DFT results

r²SCAN predicts that a Ti-for-Mn substitution (Ti_Mn) in V6MnIn in Pm-3, cubic (1 in 4) has a lattice constant a of 4.812 Å, a mean distance from the doped site to its 12 nearest neighbours of 2.745 Å and a change in volume per atom of 1.866 %.
r²SCAN gives Ti4VAl2C3 in R3m, rhombohedral a lattice constant a of 3.031 Å and a lattice constant c of 47.99 Å.
r²SCAN gives YScSe2 in R3m a lattice constant a of 3.877 Å, a lattice constant c of 20.55 Å, a density of 5.433 g/cm³, a mean distance to the nearest neighbour of 2.750 Å and a shortest distance between two atoms of 2.668 Å.
r²SCAN gives a Pb-for-Pd substitution (Pb_Pd) in δ-Pd2Al3 in P-3m1, trigonal (3.57% Pb) a lattice constant a of 4.235 Å, a lattice constant c of 5.190 Å, a mean distance from the doped site to its 11 nearest neighbours of 2.896 Å and a change in volume per atom of 1.420 %.
r²SCAN predicts that Sr2Ni2Sb2N in P-1 has a lattice constant a of 4.131 Å, a lattice constant b of 6.606 Å, a lattice constant c of 6.493 Å, a density of 5.997 g/cm³, a mean distance to the nearest neighbour of 2.259 Å and a mean distance from Sb to its 3 nearest neighbours of 2.548 Å.
PBEsol predicts that a Rh-for-Mo substitution (Rh_Mo) in D019 MoCo3 in P6_3/mmc, hexagonal (1 in 6) has a lattice constant a of 5.041 Å, a lattice constant c of 4.033 Å, a mean distance from the doped site to its 12 nearest neighbours of 2.512 Å and a change in volume per atom of 0.142 %.
r²SCAN predicts that an As-for-P substitution (As_P) in V3P in Pm-3n, cubic (1 in 8) has a lattice constant a of 4.613 Å, a mean distance from the doped site to its 12 nearest neighbours of 2.610 Å and a change in volume per atom of 0.884 %.
HSE06 predicts that Cs2CdSnTe4 in I-42m, tetragonal has a lattice constant a of 9.286 Å, a lattice constant c of 7.601 Å, a density of 5.104 g/cm³, a mean distance to the nearest neighbour of 3.044 Å and a mean distance from Cs to its 10 nearest neighbours of 3.939 Å.
r²SCAN+rVV10 predicts that Br substituting for Se in alpha-GeSe in Pnma (1 in 16) has a lattice constant a of 11.16 Å, a lattice constant b of 3.803 Å, a lattice constant c of 4.421 Å, a mean distance from the doped site to its 3 nearest neighbours of 2.907 Å and a change in volume per atom of -1.407 %.
r²SCAN gives RhPtCuAl in F-43m, cubic a lattice constant a of 5.969 Å.
HSE06 predicts that a H-for-O substitution (H_O) (site 2 of 3) in double perovskite calcium orthotellurate (1 in 24) has a lattice constant a of 5.592 Å, a lattice constant b of 5.834 Å, a lattice constant c of 9.763 Å and a change in volume per atom of 1.156 %.
HSE06+D3 predicts that H6NC2OCl in P2_1/m, monoclinic has a lattice constant a of 5.803 Å, a lattice constant b of 6.228 Å and a lattice constant c of 6.222 Å.